* InGaZnO4 (amorphous, quench rate = 3 K/ps), O atom (bonded to 2 In and 2 Zn; 3.68 Å from the defect) at an O vacancy holding two H (charge 0; as two H on metals; the missing O was bonded to 2 In and 1 Ga; nearest metals Ga at 1.9 Å, In at 2.0 Å, In at 2.5 Å, Zn at 3.1 Å and Ga at 3.4 Å): LAK on r2SCAN geometries (remark: such values missed their lab check; a learned potential made the glass) ¹⁷O QCC (C_Q) -1.46 MHz